First-principles data

r²SCAN+rVV10 gives CsHgBr2F (P21/m) an n-type DOS effective mass of 0.48 m0, a N_c at 300 K of 8.3e+18 cm⁻³, a spacing of the two lowest CBs of 0.68 eV, an effective mass of a hole (m*_h) of 2.9 m0, a density of states effective mass of holes of 4.1 m0 and an effective density of states at the valence band edge at 300 K of 2.1e+20 cm⁻³. r2SCAN gives Ni2ZnGe2 (P-3m1, trigonal) a CIELAB lightness L* of 79, an a* of -2, a b* of 6 and a C* of 6.